Simulation summary

At the r2SCAN level, an O atom (bonded to 2 In and 1 Ga; to 1 In and 1 Ga without the defect; 3.52 Å from the defect) at an O vacancy (charge +2; the missing O was bonded to 2 In, 1 Ga and 1 Zn; nearest metals In at 2.3 Å, Zn at 2.4 Å, In at 2.4 Å, Ga at 2.7 Å and Zn at 3.2 Å) in a-InGaZnO<sub>4</sub> model prepared by cooling at 3 K/ps (remark: not checked against measurements; a learned potential made the glass; without the cell's charged background, about 0.2 eV higher per unit of positive charge; with the core hole its sign may differ) shows an initial-state O 1s binding-energy shift (relative to its element's mean in the defect-free film) of -0.10 eV and an initial-state O 1s binding-energy shift (relative to the same atom without the defect) of 0.55 eV.